First-principles data

According to r²SCAN, Al2Si (P21/m, no. 11) has a density of 2.56 g/cm³, an energy above competing phases of 41 meV/atom, a cohesive energy of 3.91 eV/atom and a states at Fermi level of 0.23 per eV per atom.
According to r2SCAN+rVV10, LaLuTe3 (P21/m, no. 11) has a density of 6.95 g/cm³, an energy above competing phases of 14 meV/atom and a cohesive energy of 4.98 eV/atom.
According to r²SCAN, CuMoO3 (C2/c, no. 15) has a density of 5.83 g/cm³, an energy above competing phases of 68 meV/atom and a cohesive energy of 5.21 eV/atom.
At the r2SCAN+rVV10 level, Cs5Ag5ZnAs4 (P21/m, no. 11) shows a density of 5.05 g/cm³, an energy above competing phases of 37 meV/atom and a cohesive energy of 2.64 eV/atom.
At the r2SCAN+U level, SrFeSi2O6 (P-1, no. 2) shows a density of 3.62 g/cm³ and an energy above competing phases of 29 meV/atom.
According to r2SCAN+rVV10, TaNb2Se5 (P21/m) has a density of 7.44 g/cm³, an energy above competing phases of -7 meV/atom, a cohesive energy of 5.44 eV/atom and a states at Fermi level of 0.34 per eV per atom.
According to r²SCAN, Zn2MoSiN4 (Pm, no. 6) has a density of 6.23 g/cm³ and a cohesive energy of 4.67 eV/atom.
At the r2SCAN+rVV10 level, GeTaWS7 (Pm, no. 6) shows a density of 5.30 g/cm³, an energy above competing phases of 45 meV/atom, a cohesive energy of 4.97 eV/atom and a states at Fermi level of 0.02 per eV per atom.
At the r²SCAN level, Sn2C (P-3m1, no. 164) shows a density of 4.90 g/cm³, an energy above competing phases of 50 meV/atom, a cohesive energy of 4.66 eV/atom and a states at Fermi level of 0.07 per eV per atom.
According to r2SCAN+U, MnCr2O6 (P42/mnm) has a density of 5.00 g/cm³, an energy above competing phases of 15 meV/atom and a states at Fermi level of 0.09 per eV per atom.
At the HSE06 level, Ca2PtIrF8 (C2/m) shows a density of 5.84 g/cm³.
At the r²SCAN level, Fe2HfO5 (Cmcm, no. 63) shows a density of 6.28 g/cm³, an energy above competing phases of 81 meV/atom and a cohesive energy of 6.14 eV/atom.
According to r²SCAN, PdHf2O6 (Pca21, no. 29) has a density of 9.20 g/cm³, an energy above competing phases of 53 meV/atom and a cohesive energy of 6.39 eV/atom.
According to r²SCAN, ScTa3N6 (C2, no. 5) has a density of 8.94 g/cm³, an energy above competing phases of 83 meV/atom and a cohesive energy of 7.03 eV/atom.
According to r²SCAN, V8WGe (I41/a, no. 88) has a density of 8.13 g/cm³, an energy above competing phases of 62 meV/atom, a cohesive energy of 5.04 eV/atom and a states at Fermi level of 1.30 per eV per atom.
According to r²SCAN, LaCmAu2 (Pbcm) has a density of 12.26 g/cm³, an energy above competing phases of 5 meV/atom, a cohesive energy of 4.50 eV/atom and a states at Fermi level of 0.58 per eV per atom.